First-principles data

r2SCAN+rVV10 run on melt-quenched amorphous Zr0.64Y0.36OxNy (N/(N+O) = 0.5) (remark: a learned potential made the glass) finished: density = 5.33 g/cm³
r²SCAN run on amorphous Ta66N34 (remark: a learned potential made the glass; some cells are partly ordered) finished: density = 14.5 g/cm³
r2SCAN+rVV10 run on melt-quenched amorphous As26Ge39Te35 (remark: a learned potential made the glass) finished: density = 5.299 g/cm³, elastic modulus = 31.454 GPa, average CN = 3.073, avg. bond length = 2.592 Å, energy of formation from the elements = 0.078 eV/atom
r2SCAN+rVV10 run on melt-quenched amorphous S51Se31Si18 (remark: a learned potential made the glass) finished: density = 2.624 g/cm³, elastic modulus = 9.966 GPa, average CN = 2.360, avg. bond length = 2.187 Å, energy of formation from the elements = -0.272 eV/atom
r2SCAN+rVV10 run on amorphous B43Al27Si23P7 oxide (remark: a learned potential made the glass) finished: density = 2.168 g/cm³, elastic modulus = 48.446 GPa, mean cationic coordination number ⟨CN⟩ = 3.652, avg. bond length = 1.568 Å, energy of formation from the elements = -2.777 eV/atom
r2SCAN+rVV10 run on melt-quenched amorphous Ge38Sb6Se27Te29 (remark: a learned potential made the glass) finished: density = 5.162 g/cm³, elastic modulus = 26.222 GPa, average CN = 2.833, avg. bond length = 2.590 Å, energy of formation from the elements = -0.051 eV/atom
r2SCAN+rVV10 run on amorphous In14Te86 (remark: a learned potential made the glass) finished: density = 5.80 g/cm³
a learned potential run on melt-quenched amorphous Si0.41Al0.34Sc0.25O1.705 finished: density = 2.794 g/cm³, atomic density (N) = 76.875 atoms/nm³, mean cationic coordination number = 4.551
r2SCAN+rVV10 run on melt-quenched amorphous Si0.8La0.15Zr0.05OxNy (N/(N+O) = 0.35) (remark: a learned potential made the glass) finished: density = 3.51 g/cm³
r2SCAN+rVV10 run on melt-quenched amorphous Ge48In11S25Se16 (remark: a learned potential made the glass) finished: density = 4.67 g/cm³
r2SCAN+rVV10 run on melt-quenched amorphous Hf0.55Si0.36Ta0.09O2.045 (remark: a learned potential made the glass) finished: density = 6.36 g/cm³
r2SCAN+rVV10 run on melt-quenched amorphous Al0.74La0.19Si0.07O1.535 (remark: a learned potential made the glass) finished: density = 3.883 g/cm³, elastic modulus = 121.149 GPa, mean cationic coordination number ⟨CN⟩ = 4.929, avg. bond length = 1.994 Å, energy of formation from the elements = -3.325 eV/atom